Simulation summary

formula; case; method; remark; thermodynamic transition level ε(+1/-1) relative to the valence band maximum of amorphous InGa₃Zn₂O₈ [eV]; E_C − E_t (+1/-1, a-InGa₃Zn₂O₈) [eV]; thermodynamic transition level ε(+1/-1) relative to the valence band maximum of amorphous HfO₂ [eV]; E_C − E_t (+1/-1, a-HfO₂) [eV]
Ga substituting for Hf near the a-HfO₂/a-InGa₃Zn₂O₈ interface; d = 0.8 Å from interface 2 into a-HfO₂, local coordination 6 × O; HSE06 hybrid DFT; "one site in one model; involves a charge at which the stack's own anions bond to each other; this method missed its lab check"; 1.27; 1.59; 1.20; 4.35